CoAg3Au3In5 (P3m1)
functional: r2SCAN meta-GGA
remark: doubtful: the run may have ended in a false, metastable or unconverged electronic or spin state
formation enthalpy: 0.04 eV per atom

Cu3Se2 (R32), +3.6% biaxial strain in the (0001) plane, other dimensions held
functional: DFT-LDA
mean density of states in a window of roughly ±0.2 eV centred on E$_F$: 0.837 states/eV per atom

NbW3S4Se4 (P-6m2), -1% biaxial strain in the (0001) plane
functional: HSE06+D3(BJ)
mean density of states in a window of roughly ±0.4 eV centred on E$_F$: 0.167 states/eV per atom

Co$_3$Pt$_2$Pd$_2$Ni (P$\bar{4}$m2, No. 115)
functional: EAM (force field)
remark: without LO-TO splitting
highest-frequency Γ mode without LO–TO splitting: 258 1/cm